## In4SnO8 (C2/m)
GGA-PBEsol results
remark: doubtful
hole effective mass (harmonic mean over directions): 2.917 mₑ

## Rb2InAlS4 (P2/m)
GGA-PBEsol results
hole effective mass (harmonic mean over directions): 0.731 mₑ
Voigt–Reuss–Hill shear modulus: 27.61 GPa
E_Hill: 70.46 GPa
Poisson's ratio (Voigt–Reuss–Hill average): 0.276
aggregate compressional wave velocity V_P: 4.741 km s⁻¹

## TiSi2C3 (P3m1)
GGA-PBEsol results
hole effective mass (harmonic mean over directions): 0.808 mₑ
Voigt–Reuss–Hill shear modulus: 72.13 GPa
E_Hill: 193.2 GPa
elastic constant C11: 387.3 GPa
elastic constant C12: 113.5 GPa

## SrPbMg2O2S2 (P3m1)
r2SCAN+rVV10 results
remark: doubtful
hole effective mass (harmonic mean over directions): 4.404 mₑ

## Rb3AuBr2 (Immm)
GGA-PBEsol results
hole effective mass (harmonic mean over directions): 1.887 mₑ
Voigt–Reuss–Hill shear modulus: 6.30 GPa
E_Hill: 16.25 GPa
Poisson's ratio (Voigt–Reuss–Hill average): 0.290
aggregate compressional wave velocity V_P: 2.252 km s⁻¹

## Ag4Cd2Si2SeS7 (Pm)
AM05 results
hole effective mass (harmonic mean over directions): 0.724 mₑ

## Sc2InAl2GaN6 (Pm)
GGA-PBEsol results
remark: doubtful
hole effective mass (harmonic mean over directions): 0.566 mₑ

## Cs2RbNa3As2 (R-3m)
N12-SX results
remark: doubtful
hole effective mass (harmonic mean over directions): 1.851 mₑ

## In4AlP3As2 (R3m)
SCAN+rVV10 results
hole effective mass (harmonic mean over directions): 0.133 mₑ

## CsNa2P (R-3m)
r²SCAN results
hole effective mass (harmonic mean over directions): 0.454 mₑ

## BeGeN2 (I-42d)
GGA-PBEsol results
hole effective mass (harmonic mean over directions): 0.544 mₑ
Voigt–Reuss–Hill shear modulus: 145.8 GPa
E_Hill: 352.7 GPa
elastic constant C11: 318.9 GPa
elastic constant C12: 140.7 GPa

## Bi3SbSeTe5 (Cm)
r2SCAN+D4 results
hole effective mass (harmonic mean over directions): 0.201 mₑ
mixing energy relative to Sb4SeTe5 and Bi4SeTe5 in the C2/m structure: 3.642 meV/atom